DFT results

Within HSE06, the (11-20) surface of NaLiZnTe2 [P3m1] (8.8 Å film) is found to have a surface energy of 0.3 J/m².

The (010) face of BaGa2Pd5 [Immm, #71] (10.6 Å film) was studied in HSEsol (remark: doubtful: it includes the strain energy of another functional's geometry), where its surface energy equals 1.3 J/m².

Within PBEsol, the (11-20) face of CaPbZn [P6_3mc, #186] (11.8 Å film) is found to have a surface energy of 0.8 J/m².

The (100) face of As2Ni7Ta [I4/mmm, #139] (7.3 Å film) was studied in r2SCAN, where its surface energy equals 1.8 J/m².

The (110) face of ordered GaP0.5Sb0.5 [I-42d, #122] (8.2 Å film) was studied in r2SCAN, where its surface energy equals 0.7 J/m².

Within MACE-MPA-0 (machine-learned potential), the (100) face of MoTa3W2 [P2/m, #10] (5.6 Å film) is found to have a surface energy of 3.4 J/m².

The (100) surface of MgLaCu2Al [I-4m2] (6.2 Å film) was studied in PBEsol, where its surface energy equals 1.2 J/m².

The (110) face of Al2Ni3Zn [P4/mmm, #123] (8.1 Å film) was studied in r2SCAN-L (remark: doubtful: it includes the strain energy of another functional's geometry), where its surface energy equals 1.6 J/m².

Within PBEsol, the (100) surface of Hf2Ge [I4/mcm] (13.1 Å film) is found to have a surface energy of 2.6 J/m².

The (100) face of CoGeLaN [P4/nmm, #129] (5.7 Å film) was studied in MACE-MPA-0 (machine-learned potential), where its surface energy equals 1.4 J/m².

Within r2SCAN, the (110) surface of ReSeTe [F-43m] (9.0 Å film) is found to have a surface energy of 1.1 J/m².

Within BEEF-vdW, the (110) surface of TiMnRhCo [F-43m] (8.4 Å film) (remark: doubtful: it includes the strain energy of another functional's geometry) is found to have a surface energy of 2.0 J/m².

Within AM05, the (100) surface of TiNb7 [I4/mmm] (11.5 Å film) (remark: doubtful: it includes the strain energy of another functional's geometry) is found to have a surface energy of 2.4 J/m².

The (100) face of AsOY [Imm2, #44] (5.9 Å film) was studied in LDA (remark: doubtful: the cell's symmetry or starting geometry may have kept it from a lower structure), where its surface energy equals 1.3 J/m².

The (001) face of NaO4S [P-1, #2] (11.5 Å film) was studied in r2SCAN, where its surface energy equals 0.3 J/m².

Within HSE06, the (100) surface of MgAg2TiS4 [I-4] (5.6 Å film) is found to have a surface energy of 0.3 J/m².